Calculated properties

Task: estimate the r2SCAN result for a Σ5(210) grain boundary in Ir with O in hole 2 and F for its roomy atom and B for its tight atom, in a 2-fold cell.
Answer: energy of segregation per defect -1.01 eV, GB energy 0.153 J m⁻², excess volume 1.42 Å and resistance-area product 0.9467 fΩ m²

Task: estimate the PET-MAD (a learned potential, grain ang: 18, relaxed ang: 14) result for a (10-15) GB in ruthenium missing its loosely packed atom.
Answer: energy of segregation per defect -0.344 eV, GB energy 2.55 J m⁻² and excess volume 0.558 Å

Task: estimate the PET-MAD (a learned potential) result for a Σ19(116) Cu grain boundary with C at interstitial sites 1 and 3 and at the loose substitutional site.
Answer: energy of segregation per defect -0.77 eV and excess volume 0.749 Å

Q: What does PET-MAD (a learned potential) give for a Σ3(111) grain boundary in Mo, second form, with its roomy atom taken out?
A: The energy of segregation per defect is 0.135 eV, the GB energy is 3.45 J m⁻² and the excess volume is 0.545 Å.

Q: What does PET-MAD (a learned potential) give for a Σ27(552) grain boundary in Mo with S for its roomy atom and O for its tight atom?
A: The energy of segregation per defect is -1.37 eV and the excess volume is 0.895 Å.

Q: What does PET-MAD (a learned potential) give for the S-doped Cu Σ11(113) grain boundary (interstitial site 1, 2-fold cell)?
A: The energy of segregation per defect is 0.0476 eV and the excess volume is 0.997 Å.

Task: estimate the r2SCAN result for a (11-21) boundary between ruthenium grains with O inserted in cavity 1 and C in cavity 3.
Answer: energy of segregation per defect -0.431 eV, GB energy 0.361 J m⁻², excess volume 0.741 Å and resistance-area product 0.8295 fΩ m²

Q: What does PET-MAD (a learned potential) give for a (21-30) grain boundary in Ru with O in hole 1 and S in hole 2?
A: The energy of segregation per defect is -1.84 eV, the GB energy is -0.422 J m⁻² and the excess volume is 0.750 Å.

Task: estimate the PET-MAD (a learned potential, grain ang: 16, relaxed ang: 11) result for a (10-11) grain boundary in ruthenium with interstitial oxygen at both site 2 and site 3.
Answer: energy of segregation per defect -1.67 eV, GB energy -3.66 J m⁻² and excess volume 1.37 Å

Q: What does PET-MAD (a learned potential) give for a Σ27(115) grain boundary in Ir with S in hole 1 and H in hole 3?
A: The energy of segregation per defect is -1.46 eV, the GB energy is 0.269 J m⁻² and the excess volume is 0.714 Å.

Task: estimate the PET-MAD (a learned potential) result for a Σ11(332) GB in Mo with two B interstitials (sites 1 and 2).
Answer: energy of segregation per defect -1.96 eV, GB energy -0.906 J m⁻² and excess volume 0.691 Å

Task: estimate the PET-MAD (a learned potential) result for a Σ5(210) grain boundary in Cu with C in hole 1 and S for its tight atom.
Answer: energy of segregation per defect -0.417 eV, GB energy 0.0359 J m⁻² and excess volume 1.57 Å